Calculated properties

r2SCAN+U predicts that Sr2MnTaO6 (No. 139) has a mean Bader charge (Sr) of 1.64 e, a mean Bader charge (Mn) of 1.88 e, a mean Bader charge (Ta) of 2.97 e and a mean Bader charge (O) of -1.36 e. r2SCAN meta-GGA predicts that CaYAg3 (Cmcm) has a states at the Fermi level per eV per atom of its element (Ca 3d) of 0.61, a states at the Fermi level per eV per atom of its element (Y 4d) of 1.25 and a states at the Fermi level per eV per atom of its element (Ag 4d) of 0.036.